DFT results

At the r2SCAN+rVV10 level, C4H4CuN3O3 (space group Pnma) shows an enthalpy of formation of -0.13 eV/atom.

At the r2SCAN level, La6CoRu2Au (space group R3) shows an enthalpy of formation of -0.27 eV/atom.